Simulation summary

Compound & Space group & System & Functional & Distance between manganese and its closest atom in the bulk, charge 0 [angstrom] & q_Löwdin(Mn), bulk, defect charge 0 [e] & m$_{Hirshfeld}$(Mn) in the bulk, q = 0 [Bohr magnetons] & ΔV$_{rel}$ (bulk, q = 0) [Å3] \\
\hline
Si & Fd$\bar{3}$m & Mn_Si at the 60° perfect dislocation, Burgers vector 1/2⟨110⟩, line along ⟨110⟩, glide plane (111), core structure: glide set, with a 5/7 ring and its core atoms paired along the line, one defect per 15.4 Å of line & r²SCAN & 2.41 & 0.85 & 3.49 & 2.8 \\